Computed values

r²SCAN+rVV10 run on Cs2SnAs (space group Pbcm) finished: electronic DOS at the Fermi energy = 0.11 per eV per atom